v2-sregTM predicts that Mn5In2Al (I4/mmm) has a net magnetization of 1.28 μ_B/atom.
HSE06 predicts that Al<sub>4</sub>PAsSb<sub>2</sub> (Cm, no. 8) has a computed lowest direct band-gap energy E<sub>dir</sub> of 1.681 eV and a directional harmonic mean hole mass ⟨1/m<sub>h</sub>*⟩⁻¹ of 0.250 m_e.
PBEsol predicts that Ga<sub>2</sub>AsBi (I-42d, no. 122) (external pressure of 1.5 GPa) has a volume per atom of 26.1 Å³ per atom.
PBEsol gives MnFe3Ni8 (Fmmm) (+1.5% shear strain between [001] and [010]) an avg. NN distance r<sub>NN</sub> of 2.443 Å, a shortest center-to-vertex distance in the Mn coordination polyhedron of 2.472 Å and a longest Mn–neighbour distance in the first coordination sphere of 2.563 Å.
vdW-DF3-opt1 gives Mg<sub>2</sub>RuH<sub>6</sub> (Fm-3m, no. 225) (ε = +2% along [111], all other strain components zero) a computed lowest direct band-gap energy E<sub>dir</sub> of 3.080 eV.
TPSSh gives Cs<sub>4</sub>AuH<sub>3</sub> (Fmmm, no. 69) (chemically ordered, Fmm2) a computed band-gap energy of 2.65 eV.
optB86b-vdW predicts that C<sub>3</sub>H<sub>3</sub>N<sub>7</sub>S<sub>3</sub> (P-1, no. 2) (external pressure of 4.5 GPa) has a computed lowest direct band-gap energy E<sub>dir</sub> of 0.690 eV.
r2SCAN+D3(BJ)-ATM gives CaCu2O3 (Pmmn) (+1% biaxial strain in the (001) plane) a volume per atom of 12.1 Å³ per atom.
TPSS gives AlB4N5 (I-4) (+3% uniaxial strain along [001]) an average electron effective mass of 0.41 m_e.
PBEsol predicts that IrPd<sub>2</sub>AgO<sub>6</sub> (R3, no. 146) has a DOS within ~0.2 eV of E<sub>F</sub> of 0.643 states/eV per atom.
vdW-DF3-opt2 predicts that Sc<sub>2</sub>CoNiZn<sub>2</sub> (Pmna, no. 53) (remark: doubtful: it includes the strain energy of another functional's geometry) has an energy relative to the Pmma ordering of -0.771 meV per atom.
r2SCAN predicts that K5PtCuO2 (P4/mmm) (on the lattice of K5PtAuO2) has a bulk modulus B<sub>0</sub> of 26 GPa.